An isolated sheet of germanane (GeH) [P3̄m1, #164] (thickness 1 layer) was studied in r2SCAN+rVV10, where its out-of-plane distance between the outermost atoms equals 3.815 Å and its unit cell dimension a equals 3.997 Å.